Computed values

product-side complex on the gas-phase ligand-exchange pathway from Ga(CH₃)₃ + SiH₂I₂ to Ga(CH₃)₂I + SiH₂ICH₃, singlet by ωB97X-D3(BJ) → entropy at 298 K and 1 bar relative to the separated reactants -163.0 J/(mol K), Ga-I distance (additional bond between the two reactants) 2.89 Å, Ga-I Mayer bond order (additional bond between the two reactants) 0.30, total Hirshfeld charge on the first reactant's atoms 0.00 e
the reactant complex of the gas-phase insertion NbCl5 + SiH2 → Nb(SiH2Cl)Cl4, singlet by ωB97X-D3(BJ) → entropy at 298 K and 1 bar relative to the separated reactants -146.1 J/(mol K), Nb-H distance (additional bond between the two reactants) 1.93 Å, Nb-H Mayer bond order (additional bond between the two reactants) 0.44, total Hirshfeld charge on the first reactant's atoms 0.07 e
the product complex of the gas-phase ligand exchange MoO2Cl2 + Al(CH3)3 → MoO2(CH3)Cl + Al(CH3)2Cl, singlet by ωB97X-D3(BJ) → entropy at 298 K and 1 bar relative to the separated reactants -175.9 J/(mol K), O-Al distance (additional bond between the two reactants) 1.89 Å, O-Al Mayer bond order (additional bond between the two reactants) 0.56, total Hirshfeld charge on the first reactant's atoms -0.03 e
pre-reaction complex in the gas-phase reaction of MoOCl₄ with cyclo[OSiH₂OSiH₂] to give MoO(OSiH₂OSiH₂Cl)Cl₃, singlet; second reactant: a molecular model of a siloxane ring of two Si; surface modeled: silica by ωB97X-D3(BJ) → entropy at 298 K and 1 bar relative to the separated reactants -157.6 J/(mol K), total Hirshfeld charge on the first reactant's atoms -0.03 e